Computed values

| Formula | Case | Functional | Remark | Stable charge with the Fermi level at the VBM of GaAs [e] | Stable charge with the Fermi level at the CBM of GaAs [e] |
|---|---|---|---|---|---|
| interstitial O near the interface of Al2O3 on Ga-terminated GaAs(001) | 1.0 Å into the amorphous Al2O3 from interface 2, the lower cation-terminated (001) face of GaAs against Al2O3, bonded to 1 Al + 2 Ga at charge +2, bonded to 1 Al + 2 Ga at charge -2 | HISS | one site in one model; shallow levels aren't counted; includes a wider rearrangement of the stack; the defect moves or rebonds away from this site; its depth differs with its charge | 2 | -2 |